Computed values

formula  case  method  remark  q(E$_F$ = E$_{VBM}$), a-Y$_2$O$_3$ [e]  defect charge state with the Fermi level at the conduction band edge of amorphous Y$_2$O$_3$ [e]
vacant O site near the boundary between non-crystalline Y$_2$O$_3$ and non-crystalline SiO$_2$  distance to interface 1 = 1.3 Å, in a-Y$_2$O$_3$, Y coordination number 4  r2SCAN  one site in one model; shallow levels aren't counted; a lower structure may be missing  2  0.00